First-principles data

We ran r2SCAN meta-GGA on tetragonal ZnBeSe2 in #122 and found that its largest Pockels coefficient is 1.24 pm/V, its largest n3r is 18.3 pm/V and its largest n3r over the permittivity along the field is 2.12 pm/V.